DFT results

hydroxylated monoclinic HfO2(-111), with 2.3 terminal OH and 2.3 bridging OH per nm², reaction BuSH → SBu* + H* (by S-H scission; BuSH = butanethiol), 1.31 nm² cell
functional: HSE06-D3(BJ)//r2SCAN+rVV10
remark: not checked against measurements
final-state energy with products adsorbed, relative to reactants at infinite separation: -1.35 eV

amorphous MoO3 with 4.1 OH per nm² (a model of molybdenum's native oxide), carrying the product of O-H* + Ru(EtCp)(dmpd) → O-Ru(EtCp)* + Hdmpd, reaction Ru(EtCp)* + H2 → RuH* + EtCpH, A = 1.46 nm² per cell
functional: optB88-vdW//r2SCAN+rVV10
remark: not checked against measurements; one patch of a glass that a learned potential made; the precursor's own reaction is doubtful
E(separated products) − E(separated reactants): 2.35 eV

amorphous SiO2 with 4.1 OH per nm², reaction C8H18O3P* + H2O → OctPO3H2 + OH* at a full inhibitor layer of octylphosphonic acid (bound by OctPO3H2 + OH* → PC8H18O3* + H2O; 4.1 per nm²), 1.45 nm² cell
functional: rev-vdW-DF2//r2SCAN+rVV10
remark: r2SCAN+rVV10 missed its lab check on layers' densities and losses; one patch of a glass that a learned potential made; the reference surface relaxed to a lower form; the slab has a lower form
final-state energy with products adsorbed, relative to reactants at infinite separation: -0.40 eV
E(separated products) − E(separated reactants): 0.90 eV
energy required to desorb the gaseous product: 1.30 eV

clean TiN(100), reaction [C2H6N]* + Mo(cht)(CO)3 → [C2H6N]Mo(cht)(CO)2* + CO (Mo(cht)(CO)3 = tricarbonyl(cycloheptatriene)molybdenum) at a full inhibitor layer of bis(dimethylamino)dimethylsilane (bound by SiMe2(NMe2)2 → SiC4H12N* + C2H6N*; 1.1 per nm²), less one molecule per cell,, A = 1.78 nm² per cell
functional: r2SCAN+rVV10
remark: not checked against measurements; other bonds change too
final-state energy with products adsorbed, relative to reactants at infinite separation: -0.43 eV
E(separated products) − E(separated reactants): 0.56 eV

(2×1)-O/Mo(110) with 1/2 ML of O at 3-fold sites, reaction Ru(EtCp)2 → C14H17Ru* + H* (by C-H scission, with the H going to the surface's O; Ru(EtCp)2 = bis(ethylcyclopentadienyl)ruthenium), A = 1.12 nm² per cell
functional: RPBE//r2SCAN+rVV10
remark: not checked against measurements
final-state energy with products adsorbed, relative to reactants at infinite separation: 1.23 eV

silicon (100)-(2×1) surface in which every dimer carries one OH group and one hydrogen atom (OH always on the same side of the row), reaction O-H* + HfCp(NMe2)3 → O-Hf(NMe2)3* + CpH (HfCp(NMe2)3 = (cyclopentadienyl)tris(dimethylamido)hafnium), A = 1.18 nm² per cell
functional: ωB97M-V//r2SCAN+rVV10
remark: not checked against measurements
final-state energy with products adsorbed, relative to reactants at infinite separation: -0.77 eV
E(separated products) − E(separated reactants): -0.62 eV
overall reaction energy, separated reactants to separated products (annealed surface): -0.73 eV
energy required to desorb the gaseous product: 0.15 eV

pristine Cu(111), reaction C4H9S* + H2 → Et2S + H* at a full inhibitor layer of diethyl sulfide (bound by Et2S → C4H9S* + ½ H2; 2.7 per nm²), A = 1.48 nm² per cell
functional: r2SCAN+rVV10
remark: this method missed its lab check on layers' densities and losses; other bonds change too
E(separated products) − E(separated reactants): -0.13 eV
energy required to desorb the gaseous product: 0.85 eV

pristine Ru(0001), reaction RuO4 → RuO4* (between the inhibitors) at a full inhibitor layer of butanoic acid (bound by nPrCOOH → C4H7O2* + ½ H2; 6.3 per nm²), A = 1.57 nm² per cell
functional: optB88-vdW//r2SCAN+rVV10
remark: not checked against measurements; the inhibitors move aside, over an unknown barrier
final-state energy with products adsorbed, relative to reactants at infinite separation: -2.54 eV